DFT results

Sm9Sb5O5 (space group P4/n)
functional: r2SCAN
mean Bader charge on samarium atoms: 1.79 e
mean Bader charge on antimony atoms: -1.78 e
mean Bader charge on oxygen atoms: -1.43 e

Mg2RhAu6 (space group C2/m)
functional: r2SCAN
mean Bader charge on magnesium atoms: 1.64 e
mean Bader charge on rhodium atoms: -0.44 e
mean Bader charge on gold atoms: -0.47 e

NiLa2 (space group P-62m)
functional: r2SCAN
mean Bader charge on lanthanum atoms: 0.85 e
mean Bader charge on nickel atoms: -1.70 e

PtIr2Ca8 (space group Cm)
functional: r2SCAN
mean Bader charge on calcium atoms: 1.15 e
mean Bader charge on iridium atoms: -3.29 e
mean Bader charge on platinum atoms: -2.62 e

Pt6NiMo (space group P4/mmm)
functional: r2SCAN
mean Bader charge on molybdenum atoms: 1.31 e
mean Bader charge on nickel atoms: 0.51 e
mean Bader charge on platinum atoms: -0.30 e

Mg2VN3 (space group C2/c)
functional: r2SCAN
mean Bader charge on magnesium atoms: 1.71 e
mean Bader charge on vanadium atoms: 2.02 e
mean Bader charge on nitrogen atoms: -1.82 e

BiSc6As3P2 (space group C2/m)
functional: r2SCAN
mean Bader charge on scandium atoms: 1.66 e
mean Bader charge on bismuth atoms: -1.35 e
mean Bader charge on arsenic atoms: -1.69 e
mean Bader charge on phosphorus atoms: -1.79 e

phase II PCl5
functional: r2SCAN+rVV10
mean Bader charge on phosphorus atoms: 2.55 e
mean Bader charge on chlorine atoms: -0.51 e